Computed values

When BiCuO₂ (Immm, no. 71) is calculated with r2SCAN meta-GGA, the total-energy difference E − E_Pma2 is -180.2 meV per atom.